DFT results

crystal & space group & system & method & volume [Å³/atom] \\
\hline
Zr5TiN6 & Pmmm & -1% biaxial strain in the (001) plane & r²SCAN & 11.5 \\
orthorhombic SnK2As2 & Ibam & - & PBEsol & 33.3 \\